## gaseous MoO2Cl(NEt2), name: chloro(diethylamido)dioxomolybdenum
ωB97M-V//ωB97X-D3(BJ) results
proportion of Mo 4d character in the extra electron's orbital in the optimised anion structure: 64 %
proportion of O 2p character in the extra electron's orbital in the optimised anion structure: 18 %
proportion of Cl 3p character in the extra electron's orbital in the optimised anion structure: 8 %
residual weight of the relaxed anion's extra-electron orbital after projecting out the occupied free-atom shells: 5 %
root-mean-square radius of the excess electron's orbital at the optimized anion geometry: 1.6 Å

## gaseous MoClI, name: chloroiodomolybdenum
ωB97M-V//ωB97X-D3(BJ) results
proportion of Mo 4d character in the extra electron's orbital in the optimised anion structure: 73 %
proportion of I 5p character in the extra electron's orbital in the optimised anion structure: 15 %
proportion of Cl 3p character in the extra electron's orbital in the optimised anion structure: 10 %
root-mean-square radius of the excess electron's orbital at the optimized anion geometry: 1.8 Å

## gaseous MoCl4(NMe2), name: tetrachloro(dimethylamido)molybdenum
ωB97M-V//ωB97X-D3(BJ) results
proportion of Mo 4d character in the extra electron's orbital in the optimised anion structure: 68 %
proportion of Cl 3p character in the extra electron's orbital in the optimised anion structure: 28 %
root-mean-square radius of the excess electron's orbital at the optimized anion geometry: 1.7 Å

## gaseous MoH2Cl, name: chlorodihydridomolybdenum
ωB97M-V//ωB97X-D3(BJ) results
proportion of Mo 4d character in the extra electron's orbital in the optimised anion structure: 78 %
proportion of Cl 3p character in the extra electron's orbital in the optimised anion structure: 9 %
proportion of Mo 5s character in the extra electron's orbital in the optimised anion structure: 8 %
root-mean-square radius of the excess electron's orbital at the optimized anion geometry: 1.5 Å

## gaseous MoS3, name: molybdenum trisulfide
ωB97M-V//ωB97X-D3(BJ) results
proportion of Mo 4d character in the extra electron's orbital in the optimised anion structure: 71 %
proportion of Mo 5s character in the extra electron's orbital in the optimised anion structure: 16 %
proportion of S 3p character in the extra electron's orbital in the optimised anion structure: 12 %
root-mean-square radius of the excess electron's orbital at the optimized anion geometry: 1.5 Å

## gaseous MoCl5(NH2), name: amidopentachloromolybdenum
ωB97M-V//ωB97X-D3(BJ) results
proportion of Mo 4d character in the extra electron's orbital in the optimised anion structure: 62 %
proportion of Cl 3p character in the extra electron's orbital in the optimised anion structure: 32 %
root-mean-square radius of the excess electron's orbital at the optimized anion geometry: 1.7 Å

## gaseous MoMeCl, name: chloro(methyl)molybdenum
ωB97M-V//ωB97X-D3(BJ) results
proportion of Mo 4d character in the extra electron's orbital in the optimised anion structure: 56 %
proportion of Mo 5s character in the extra electron's orbital in the optimised anion structure: 35 %
proportion of C 2p character in the extra electron's orbital in the optimised anion structure: 4 %
root-mean-square radius of the excess electron's orbital at the optimized anion geometry: 1.7 Å

## gaseous MoO2(OH), name: hydroxodioxomolybdenum
ωB97M-V//ωB97X-D3(BJ) results
proportion of Mo 4d character in the extra electron's orbital in the optimised anion structure: 61 %
proportion of Mo 5s character in the extra electron's orbital in the optimised anion structure: 27 %
proportion of O 2p character in the extra electron's orbital in the optimised anion structure: 10 %
root-mean-square radius of the excess electron's orbital at the optimized anion geometry: 1.6 Å

## gaseous MoOF2, name: difluorooxomolybdenum
ωB97M-V//ωB97X-D3(BJ) results
proportion of Mo 4d character in the extra electron's orbital in the optimised anion structure: 65 %
proportion of Mo 5s character in the extra electron's orbital in the optimised anion structure: 30 %
root-mean-square radius of the excess electron's orbital at the optimized anion geometry: 1.6 Å

## gaseous MoCpH(CO)2, name: dicarbonyl(cyclopentadienyl)hydridomolybdenum
ωB97M-V//ωB97X-D3(BJ) results
proportion of Mo 4d character in the extra electron's orbital in the optimised anion structure: 61 %
proportion of C 2p character in the extra electron's orbital in the optimised anion structure: 19 %
proportion of O 2p character in the extra electron's orbital in the optimised anion structure: 17 %
root-mean-square radius of the excess electron's orbital at the optimized anion geometry: 1.8 Å

## gaseous MoCl(CO)2, name: dicarbonylchloromolybdenum
ωB97M-V//ωB97X-D3(BJ) results
proportion of Mo 4d character in the extra electron's orbital in the optimised anion structure: 53 %
proportion of O 2p character in the extra electron's orbital in the optimised anion structure: 21 %
proportion of C 2p character in the extra electron's orbital in the optimised anion structure: 18 %
proportion of Cl 3p character in the extra electron's orbital in the optimised anion structure: 4 %
root-mean-square radius of the excess electron's orbital at the optimized anion geometry: 1.8 Å

## gaseous MoBr(CO), name: bromo(carbonyl)molybdenum
ωB97M-V//ωB97X-D3(BJ) results
proportion of Mo 4d character in the extra electron's orbital in the optimised anion structure: 46 %
proportion of C 2p character in the extra electron's orbital in the optimised anion structure: 29 %
proportion of O 2p character in the extra electron's orbital in the optimised anion structure: 19 %
root-mean-square radius of the excess electron's orbital at the optimized anion geometry: 1.7 Å

## gaseous MoCl4(NCMe)2, name: bis(acetonitrile)tetrachloromolybdenum
ωB97M-V//ωB97X-D3(BJ) results
proportion of Mo 4d character in the extra electron's orbital in the optimised anion structure: 69 %
proportion of Cl 3p character in the extra electron's orbital in the optimised anion structure: 28 %
root-mean-square radius of the excess electron's orbital at the optimized anion geometry: 1.7 Å

## gaseous MoOCl(NEt2), name: chloro(diethylamido)oxomolybdenum
ωB97M-V//ωB97X-D3(BJ) results
proportion of Mo 4d character in the extra electron's orbital in the optimised anion structure: 72 %
proportion of Mo 5s character in the extra electron's orbital in the optimised anion structure: 22 %
root-mean-square radius of the excess electron's orbital at the optimized anion geometry: 1.6 Å

## gaseous MoO2Cl2, name: dichlorodioxomolybdenum
ωB97M-V//ωB97X-D3(BJ) results
proportion of Mo 4d character in the extra electron's orbital in the optimised anion structure: 60 %
proportion of Cl 3p character in the extra electron's orbital in the optimised anion structure: 17 %
proportion of O 2p character in the extra electron's orbital in the optimised anion structure: 17 %
residual weight of the relaxed anion's extra-electron orbital after projecting out the occupied free-atom shells: 5 %
root-mean-square radius of the excess electron's orbital at the optimized anion geometry: 1.6 Å

## gaseous MoCl(OEt), name: chloro(ethoxo)molybdenum
ωB97M-V//ωB97X-D3(BJ) results
proportion of Mo 4d character in the extra electron's orbital in the optimised anion structure: 73 %
proportion of O 2p character in the extra electron's orbital in the optimised anion structure: 14 %
proportion of Cl 3p character in the extra electron's orbital in the optimised anion structure: 8 %
root-mean-square radius of the excess electron's orbital at the optimized anion geometry: 1.6 Å